Calculated properties

r2SCAN+D3(BJ) gives GaAg$_{2}$BSeS$_{3}$ in P1, #1 (remark: doubtful) a hole mass (harmonic mean over directions) of 0.769 m_e.
DFT (PBEsol) gives the cesium silver calcium telluride CsAgCaTe$_{2}$ in I$\bar{4}$m2, #119 a hole mass (harmonic mean over directions) of 0.605 m_e, a shear modulus (Hill average) of 10.31 GPa, a Young's modulus (Hill average) of 26.22 GPa, an elastic constant C11 of 39.02 GPa and an elastic constant C12 of 13.11 GPa.
r2SCAN meta-GGA gives PbCaSSe in R3m, #160 a hole mass (harmonic mean over directions) of 0.330 m_e.
DFT (PBEsol) predicts that CdZnMgSe$_{2}$Te in P1, #1 (remark: doubtful) has a hole mass (harmonic mean over directions) of 0.266 m_e.
HLE16 gives MgAg$_{2}$SiS$_{3}$Se in Cm, #8 (remark: doubtful) a hole mass (harmonic mean over directions) of 1.271 m_e.
DFT (PBEsol) gives CsKAu2F8 in Imm2 a hole mass (harmonic mean over directions) of 2.873 m_e.
r2SCAN meta-GGA predicts that Pb$_{4}$O$_{2}$SBr$_{2}$ in C2/m, #12 (remark: doubtful) has a hole mass (harmonic mean over directions) of 1.456 m_e.
r2SCAN meta-GGA gives the strontium platinum oxide SrPtO$_{3}$ in P6$_{3}$22, #182 a hole mass (harmonic mean over directions) of 2.214 m_e and a highest zone-centre vibration of the computed cell of 631.1 cm⁻¹.
r2SCAN+D3(BJ) gives Cu$_{2}$NaPSe$_{2}$S$_{2}$ in Fmm2, #42 (remark: doubtful) a hole mass (harmonic mean over directions) of 0.676 m_e.
DFT-LDA gives KTlO in R-3m a hole mass (harmonic mean over directions) of 2.267 m_e, a shear modulus (Hill average) of 8.39 GPa, a Young's modulus (Hill average) of 22.88 GPa, an elastic constant C11 of 47.86 GPa and an elastic constant C12 of 35.03 GPa.
rVV10 gives Bi$_{4}$S$_{3}$OCl$_{4}$ in P3m1, #156 a hole mass (harmonic mean over directions) of 0.706 m_e, a shear modulus (Hill average) of 12.36 GPa, a Young's modulus (Hill average) of 32.08 GPa, an elastic constant C11 of 67.96 GPa and an elastic constant C12 of 25.74 GPa.
DFT (PBEsol) predicts that Ag$_{2}$MgSiS$_{4}$ in P$\bar{4}$2m, #111 has a hole mass (harmonic mean over directions) of 1.144 m_e, a shear modulus (Hill average) of 18.57 GPa, a Young's modulus (Hill average) of 51.02 GPa, an elastic constant C11 of 83.98 GPa and an elastic constant C12 of 60.37 GPa.